Simulation summary

Within Boltzmann equation in PET-MAD, on a structure that the potential relaxed and DFT didn't, Na₄WO₅ (P4₁) (temperature: 300) is found to have a mean lattice thermal conductivity at 300 K by the Boltzmann equation in a learned potential of 2.31 W/(m K), a lattice thermal conductivity in its best direction at 300 K by the Boltzmann equation in a learned potential of 2.75 W/(m K), a lattice thermal conductivity in its worst direction at 300 K by the Boltzmann equation in a learned potential of 2.08 W/(m K), a ratio of the best direction's lattice thermal conductivity to the worst's at 300 K by the Boltzmann equation in a learned potential of 1.32, a mean lattice thermal conductivity with one isotope of each element at 300 K by the Boltzmann equation in a learned potential of 2.31 W/(m K) and a mean width of the phonons, as a share of their frequency, at 300 K by the Boltzmann equation in a learned potential of 3.12 %.
RbCdAlTe₃ (C2/c) (temperature: 300) was studied in Boltzmann equation in PET-MAD, on a structure that the potential relaxed and DFT didn't, where its mean lattice thermal conductivity at 300 K by the Boltzmann equation in a learned potential equals 0.30 W/(m K), its lattice thermal conductivity in its best direction at 300 K by the Boltzmann equation in a learned potential equals 0.37 W/(m K), its lattice thermal conductivity in its worst direction at 300 K by the Boltzmann equation in a learned potential equals 0.17 W/(m K), its ratio of the best direction's lattice thermal conductivity to the worst's at 300 K by the Boltzmann equation in a learned potential equals 2.21, its mean lattice thermal conductivity with one isotope of each element at 300 K by the Boltzmann equation in a learned potential equals 0.30 W/(m K) and its mean width of the phonons, as a share of their frequency, at 300 K by the Boltzmann equation in a learned potential equals 6.38 %.